La6As2PSb3 (C2/m)
functional: PET-MAD-S 1.6 (machine-learned potential)
E_form: -1.65 eV/atom

NaO4Cl (I-42m)
functional: MS2
E_form: -0.60 eV/atom
lab value: NaO4Cl (Cmcm): formation enthalpy -383.3 kJ/mol (298 K)

Al5N4As (Imm2)
functional: PET-OMat-S (machine-learned potential)
E_form: -1.06 eV/atom

Cu3Ir4Ge2 (P-3m1)
functional: LDA
remark: doubtful: it includes the strain energy of another functional's geometry
E_form: -0.05 eV/atom

TiNiPt5 (P4/mmm)
functional: BEEF-vdW
E_form: -0.29 eV/atom

NiAgIn4 (P4/mmm)
functional: PBEsol
E_form: -0.09 eV/atom

Y3Pd2Cu (P4/mmm)
functional: PBEsol
E_form: -0.65 eV/atom

CaScS2 (R-3m)
functional: PET-OMat-S (machine-learned potential)
E_form: -1.98 eV/atom

HgBe3Se3Te (P3m1)
functional: HSE06
E_form: -0.54 eV/atom

Cu3Sb (P6_3/mmc)
functional: MACE-MPA-0 (machine-learned potential)
E_form: 0.06 eV/atom
lab value: Cu3Sb (phase not stated): formation enthalpy -2.5 kcal/mol (298 K)

NaAgPtCl6 (P312)
functional: PBEsol
E_form: -0.80 eV/atom

TiVW (P3m1)
functional: MACE-MPA-0 (machine-learned potential)
E_form: -0.02 eV/atom